Calculations on ScIrCoIn [F-43m] with PET-OMat-S (machine-learned potential) yield a Voigt–Reuss–Hill shear modulus of 63.18 GPa, a VRH-averaged elastic modulus E of 166.6 GPa, a C11 of 211.8 GPa, a C12 of 123.5 GPa, a C44 of 80.30 GPa and a Hill-averaged Poisson ratio of 0.319. Calculations on the (010) surface of orthorhombic Ga3NAsSb [Imm2] (5.9 Å film) with HSE06 (remark: doubtful: it includes the strain energy of another functional's geometry) yield a surface formation energy of 0.47 J/m². Calculations on a Ti-on-Ta substitution in orthorhombic TaAl2 [Pnma] (1 in 8) with PBEsol yield a ΔE_sub of -0.56 eV. Calculations on the (100) surface of tetragonal BeZnGe2As4 [I-42m] (11.1 Å film) with HISS (remark: doubtful: it includes the strain energy of another functional's geometry) yield a surface formation energy of 1.16 J/m². Calculations on a neutral Bi vacancy (site 1 of 2) in trigonal InBi4Se7 [P-3m1] (36-atom cell) with r²SCAN+D3(BJ) yield an average nearest-neighbor outward relaxation at the defect site of 0.136 angstrom and a displacement d_max of the most displaced host atom of 0.301 angstrom. Calculations on a (10-11) film of Fe3AlGe (about 8 Å thick (on the ordered crystal's own axes), with Ga for the outermost Al) with r²SCAN yield a theoretical VBM–CBM gap of 0.00 eV. With PBEsol, we obtain for an Er-on-Lu substitution (site 1 of 4) in rhombohedral Sr3Lu4O9 [R3] (1 in 8) a ΔE_sub of 0.48 eV. With HSE06, we obtain for the (010) surface of SrCaGa2 [Amm2] (8.5 Å film) a theoretical VBM–CBM gap of 0.00 eV. Calculations on neutral S on the Pt site (site 2 of 2) in triclinic HfSnPt2S8 [P1] (24-atom cell, from the pure elements) with HSE06+D3(BJ) (remark: doubtful: it includes the strain energy of another functional's geometry) yield a formation energy E_f of 3.11 eV. Calculations on the neutral Ba self-interstitial in cubic BaSrCaFeO6 [F-43m] (30-atom cell) with HSE06 yield a total magnetization of the cell of 10 μB and a maximum local spin moment of 2.672 μB. Calculations on the (110) surface of cubic ordered Ba0.5Sr0.25Ca0.25 [F-43m] (16.6 Å film) with PBEsol yield an E_vac − EF of 2.60 eV. With HSE06, we obtain for a Pd-on-Ir substitution in tetragonal Ir2Co3 [I4/mmm] (1 in 10) a maximum local spin moment of 2.240 μB. With r²SCAN, we obtain for a Ga-on-Si substitution (next to 1 Ge, 4 Si and 5 W) in tetragonal WGeSi [P4mm] (1 in 16) a density of states N(E) averaged over approximately EF ± 0.4 eV of 0.185 states/eV per atom. With PBEsol, we obtain for a Ga-on-Co substitution in L12 TaCo3 [Pm-3m] (1 in 24) a density of states N(E) averaged over approximately EF ± 0.4 eV of 1.000 states/eV per atom. With PET-MAD-S 1.6 (machine-learned potential), we obtain for trigonal CdZn3S2Te2 [P3m1] a V/N of 25.4 Å³/atom. Calculations on the (11-20) surface of trigonal SrCoAsO6 [P312] (4.9 Å film) with PBEsol+U yield a magnetization M of 0.22 Bohr magnetons per atom. With HSE06, we obtain for a Li-on-Pd substitution in tetragonal TaPd [P4/nmm] (1 in 16) a density of states N(E) averaged over approximately EF ± 0.4 eV of 0.417 states/eV per atom. Calculations on a neutral B interstitial in TiTaCN [R3m] (28-atom cell) with r²SCAN yield a density of states N(E) averaged over approximately EF ± 0.4 eV of 0.314 states/eV per atom. Calculations on trigonal TiNbMn4 [P-3m1] with AM05 yield a density of states N(E) averaged over approximately EF ± 0.4 eV of 1.424 states/eV per atom. With r²SCAN, we obtain for monoclinic cobalt digermanide (CoGe2) [C2/m] a V/N of 14.3 Å³/atom. Calculations on a Cl-on-S substitution in trigonal NbMo3SSe7 [P3m1] (1 in 4) with r²SCAN+rVV10+SOC yield a density of states N(E) averaged over approximately EF ± 0.4 eV of 0.273 states/eV per atom. Calculations on monoclinic ordered Sn0.1875Si0.3125Ge0.5 [Pm] with PBEsol yield a density of states N(E) averaged over approximately EF ± 0.4 eV of 0.084 states/eV per atom. With r²SCAN+rVV10, we obtain for the (100) surface of orthorhombic CaMnOS [Cmc21] (7.5 Å film) (remark: not the ground state; doubtful: it includes the strain energy of another functional's geometry) a surface formation energy of 0.86 J/m². Calculations on Hf substituting for Zr in ZrRuNiIn [F-43m] (1 in 8) with MACE-MPA-0 (machine-learned potential) yield a ΔE_sub of -0.16 eV.